{"formula": "aqueous C10H12N2O8⁴⁻", "case": "singlet; ligand, in any protonation state: ethylenediaminetetraacetate", "xc": "B3LYP-D4/C-PCM with no outer waters", "zero-point energy [kJ/mol]": 605.6}
{"formula": "molecule of C₂H₃N in an aqueous environment", "case": "singlet; ligand, in any protonation state: acetonitrile", "xc": "B3LYP-D4/C-PCM with no outer waters", "zero-point energy [kJ/mol]": 117.6}
{"formula": "aqueous [Co(C6H4O2)2]²⁻", "case": "distorted tetrahedral, quartet, ligand bound by 4 phenolic O; ligand, in any protonation state: catecholate", "xc": "B3LYP-D4/C-PCM with no outer waters", "zero-point energy [kJ/mol]": 451.1, "CN(Co)": 4}
{"formula": "NCS⁻ dissolved in water", "case": "singlet; ligand, in any protonation state: thiocyanate", "xc": "B3LYP-D4/C-PCM with no outer waters", "zero-point energy [kJ/mol]": 22.8}
{"formula": "[VO₃F]²⁻ dissolved in water", "case": "tetrahedral, S = 0", "xc": "B3LYP-D4/C-PCM with no outer waters", "zero-point energy [kJ/mol]": 27.4, "CN(V)": 4}
{"formula": "RhCl₆³⁻ ion in water solution", "case": "singlet octahedral complex", "xc": "B3LYP-D4/C-PCM with no outer waters", "zero-point energy [kJ/mol]": 16.6, "harmonic νs(Rh–L) [cm⁻¹]": 266, "CN(Rh)": 6}
{"formula": "[GeF₆]²⁻ dissolved in water", "case": "singlet octahedral complex", "xc": "B3LYP-D4/C-PCM with no outer waters", "zero-point energy [kJ/mol]": 33.3, "harmonic νs(Ge–L) [cm⁻¹]": 571, "CN(Ge)": 6}
{"formula": "[AgI₃]²⁻ dissolved in water", "case": "trigonal planar, singlet", "xc": "B3LYP-D4/C-PCM with no outer waters", "zero-point energy [kJ/mol]": 2.5, "harmonic νs(Ag–L) [cm⁻¹]": 92, "CN(Ag)": 3}
{"formula": "[SbCl₅]²⁻ dissolved in water", "case": "square pyramidal, singlet", "xc": "B3LYP-D4/C-PCM with no outer waters", "zero-point energy [kJ/mol]": 9.6, "CN(Sb)": 5}
{"formula": "[CdCl₄]²⁻ dissolved in water", "case": "tetrahedral, S = 0", "xc": "B3LYP-D4/C-PCM with no outer waters", "zero-point energy [kJ/mol]": 7.5, "harmonic νs(Cd–L) [cm⁻¹]": 234, "CN(Cd)": 4}
{"formula": "[MoF₆]²⁻ dissolved in water", "case": "six-coordinate octahedral, total spin 1", "xc": "B3LYP-D4/C-PCM with no outer waters", "zero-point energy [kJ/mol]": 24.1, "harmonic νs(Mo–L) [cm⁻¹]": 568, "CN(Mo)": 6}
{"formula": "aqueous [Cu(C₂H₂N₃)₂]⁻ ion", "case": "linear, singlet, ligand bound by 2 ring N; ligand, in any protonation state: 1,2,4-triazole", "xc": "B3LYP-D4/C-PCM with no outer waters", "zero-point energy [kJ/mol]": 256.4, "CN(Cu)": 2}
{"formula": "[CeF₅]²⁻ dissolved in water", "case": "trigonal bipyramidal, doublet", "xc": "B3LYP-D4/C-PCM with no outer waters", "zero-point energy [kJ/mol]": 12.8, "harmonic νs(Ce–L) [cm⁻¹]": 382, "CN(Ce)": 5}
{"formula": "aqueous P2O7⁴⁻", "case": "singlet; ligand, in any protonation state: pyrophosphate", "xc": "B3LYP-D4/C-PCM with no outer waters", "zero-point energy [kJ/mol]": 72.6}
{"formula": "[MoO₃(C₂H₂O₃)]²⁻ dissolved in water", "case": "distorted trigonal bipyramidal, singlet, ligand bound by 1 alcohol O and 1 carboxyl O; ligand, in any protonation state: glycolate", "xc": "B3LYP-D4/C-PCM with no outer waters", "zero-point energy [kJ/mol]": 139.5, "CN(Mo)": 5}
{"formula": "SO₄²⁻ in water", "case": "singlet; ligand, in any protonation state: sulfate", "xc": "B3LYP-D4/C-PCM with no outer waters", "zero-point energy [kJ/mol]": 39.5}
{"formula": "Fe(C₂O₄)₃³⁻ ion in water solution", "case": "distorted octahedral, sextet, ligand bound by 6 carboxyl O; ligand, in any protonation state: oxalate", "xc": "B3LYP-D4/C-PCM with no outer waters", "zero-point energy [kJ/mol]": 205.8, "CN(Fe)": 6}
{"formula": "aqueous CO3²⁻", "case": "singlet; ligand, in any protonation state: carbonate", "xc": "B3LYP-D4/C-PCM with no outer waters", "zero-point energy [kJ/mol]": 35.7}
{"formula": "[VF₇]²⁻ dissolved in water", "case": "seven-coordinate pentagonal bipyramid, singlet spin state", "xc": "B3LYP-D4/C-PCM with no outer waters", "zero-point energy [kJ/mol]": 38.4, "harmonic νs(V–L) [cm⁻¹]": 588, "CN(V)": 7}
{"formula": "aqueous [NbF6]⁻", "case": "octahedral, singlet", "xc": "B3LYP-D4/C-PCM with no outer waters", "zero-point energy [kJ/mol]": 30.7, "harmonic νs(Nb–L) [cm⁻¹]": 655, "CN(Nb)": 6}
{"formula": "C₇H₃NO₄²⁻ in water", "case": "singlet; ligand, in any protonation state: dipicolinate", "xc": "B3LYP-D4/C-PCM with no outer waters", "zero-point energy [kJ/mol]": 243.1}
{"formula": "[CrO₂F₄]²⁻ dissolved in water", "case": "singlet octahedral complex", "xc": "B3LYP-D4/C-PCM with no outer waters", "zero-point energy [kJ/mol]": 36.6, "CN(Cr)": 6}
{"formula": "aqueous [WCl₆]⁻ ion", "case": "octahedral, S = 1/2", "xc": "B3LYP-D4/C-PCM with no outer waters", "remark": "a structure keeps a stray imaginary mode", "zero-point energy [kJ/mol]": 17.9, "harmonic νs(W–L) [cm⁻¹]": 364, "CN(W)": 6}